{"formula": "hydroxylated α-cristobalite SiO2(101) surface (4.9 ≡Si–OH per nm²) with HCl added at 4.9 per nm²", "case": "one impact of a neutral 25 eV Ar atom, incident along the normal, on a line that passes 1.69 Å from H 0.7 Å above the top and 1.79 Å from O at the top, slab at 0 K", "xc": "r²SCAN molecular dynamics", "remark": "one trajectory, not a mean", "kinetic energy of the retained atoms at the end of the 549 fs run [eV]": 2.62, "final ΔE_pot (t = 549 fs) [eV]": 2.98, "total energy absorbed by the damping that represents the bulk at the final time of 549 fs [eV]": 16.86}
{"formula": "(2×1) O overlayer of 0.5 ML coverage on Mo(110), O in threefold hollows", "case": "one impact of a neutral 25 eV Ar atom, incident along the normal, aimed at a point 0.1 Å from the highest atom, which is O, on a line that passes 0.10 Å from O 1.1 Å above the top and 1.65 Å from Mo at the top, slab at 0 K", "xc": "r²SCAN molecular dynamics", "remark": "one trajectory, not a mean", "kinetic energy of the retained atoms at the end of the 380 fs run [eV]": 5.30, "final ΔE_pot (t = 380 fs) [eV]": 11.47, "total energy absorbed by the damping that represents the bulk at the final time of 380 fs [eV]": 6.99}